At the rev-vdW-DF2 on r²SCAN+rVV10 geometries level, the reaction Si-F + H2 → Si-H + HF of one molecule with one Si-F bond in FSG (SiOF) with 7 at.% F (modeled as Si₃₆F₈O₆₈) (one bond (1.58 Å) selected as representative, nearest neighbors of the attacked Si: F 1.58 Å, O 1.60 Å, O 1.61 Å, O 1.61 Å, leaving F bonded to 1 Si) (remark: the same calculation in r2SCAN+rVV10 missed its lab check on reaction energies; the glass is a bond-switching model) shows a reaction energy (from the free gas and the empty glass, with the by-product removed to the gas, negative if favourable) of 1.32 eV. According to ωB97X-D3(BJ), the product complex of the gas-phase protolysis Ru(EtCp)(dmpd) + CH3OH → Ru(CH3O)(dmpd) + EtCpH (singlet; EtCpH: 1-ethylcyclopentadiene, dmpd: 2,4-dimethylpentadienyl) has an entropy at 298 K and 1 bar relative to the separated reactants of -183.5 J/(mol K) and a total Hirshfeld charge on the first reactant's atoms of 0.29 e. At the rev-vdW-DF2 level, bond scission in SiHI₂* yielding SiHI* + I* on hexagonal MoSi₂(101̄1) terminated by Si atoms (remark: the surface itself rearranges) shows a I-Si distance in the transition state (breaking bond) of 2.90 Å, a magnitude of the transition state's imaginary frequency (rigid slab) of 84 cm-1, a net Bader charge on the adsorbate in the transition state of -0.38 e and a zero-point correction to the forward barrier of -0.01 eV. At the r²SCAN + Landauer transport level, Ti at the Σ7 [0001] symmetric tilt grain boundary with (213̄0) boundary plane in hcp Ru (substitutional at Ru site, 1.64 solute atoms/nm²) (remark: this method missed its lab check on pure metals' clean boundaries; may not be converged) shows a specific resistance added to the clean boundary's of 0.087 fΩ m², a specific resistance of 0.663 fΩ m², a mean electron reflection probability of 49.3 % and a Landauer conductance per area of 0.7440 ×10¹⁵ S/m². At the LAK + Boltzmann transport with a constant relaxation time level, In₂PtCa (Cmcm) (crystal structure from r2SCAN, cell edges a, c, b in order of increasing length) (remark: the same calculation in r2SCAN missed its lab check on Hall coefficients for a constant mean free path) shows an ordinary weak-field Hall coefficient at 295 K (negative if electron-like) (field along a) of 0.092 ×10⁻¹⁰ m³/C, an ordinary weak-field Hall coefficient at 295 K (negative if electron-like) (field along b) of 2.16 ×10⁻¹⁰ m³/C, an ordinary weak-field Hall coefficient at 295 K (negative if electron-like) (field along c) of -0.257 ×10⁻¹⁰ m³/C and an ordinary weak-field Hall coefficient at 295 K (negative if electron-like) (averaged over directions) of 0.665 ×10⁻¹⁰ m³/C. According to HSE06, Na migration by the interstitial mechanism in zinc-blende GaAs (F-43m) (path: the lowest for long-range travel, charge +1) has a migration barrier of 0.99 eV. According to B2GP-PLYP-D3(BJ)//ωB97X-D3(BJ), the gas-phase dissociation InMe(hfac) → In(hfac) + CH3 (hfac: hexafluoroacetylacetonato) (remark: not checked against measurements) has a bond dissociation energy at 0 K of 0.55 eV. According to ωB97M-V//ωB97X-D3(BJ), gaseous ZnCpEt (name: (cyclopentadienyl)(ethyl)zinc) has a change in the cation's energy on relaxing from the neutral's geometry (the cation is rearranged) of -0.38 eV. At the HSE06 level, the Cu interstitial (Cuᵢ) in trigonal YOF shows a distance from the Cu atom to its nearest neighbour, O (charge +3) of 1.88 Å, a distance from the Cu atom to its nearest neighbour, O (charge +2) of 1.89 Å and a distance from the Cu atom to its nearest neighbour, O (charge +1) of 1.96 Å. At the RPBE//r²SCAN+rVV10 level, the reaction MoO2Cl2 → MoOCl* + O* + Cl* (in which further bonds part too) on clean molybdenum (110) surface (1.12 nm² of surface per supercell) (remark: r2SCAN+rVV10 missed its lab check on barriers; a higher saddle may lie on the way; a lower path may exist; a structure isn't fully relaxed; other bonds change too) shows a transition-state energy (relative to the separated reactants) of -2.64 eV and a largest barrier from a minimum on the path itself of 0.03 eV. According to RPBE//rev-vdW-DF2, the reaction SiCl2I2* → SiCl2I* + I* on Si-terminated TaSi2(10-12) (remark: not checked against measurements; the surface itself rearranges) has a reaction energy (each species adsorbed separately) of -1.10 eV. According to CCSD(T)//ωB97X-D3(BJ), the gas-phase proton-transfer reaction MoCl₅ + H₂O₂ → Mo(OOH)Cl₄ + HCl (remark: the same calculation in ωB97M-V missed its lab check on activation energies; its basis overbinds saddles with such heavy atoms, so the barrier is probably too low) has an activation enthalpy at 298 K (from separated reactants, doublet path) of 20.6 kJ/mol.